{"compound": "Co₀.₇₅Zn₀.₂₅Pt", "space_group": "P4/mmm, #123", "system": "randomly mixed alloy", "method": "r2SCAN meta-GGA", "mixing energy [meV/atom]": 22.1, "interaction parameter [eV per shared site]": 0.236, "net spin moment [μB/atom]": 0.93, "density [g/cm³]": 15.55, "volume above Vegard's law [%]": 0.6}
{"compound": "tetragonal Mo₅Si₃", "space_group": "I4/mcm, #140", "system": "germanium dissolved at low concentration", "method": "r2SCAN meta-GGA", "remark": "it replaces Si; with a chemical potential of -0.75 eV for the replaced atom", "heat of solution from its element [eV]": 0.00}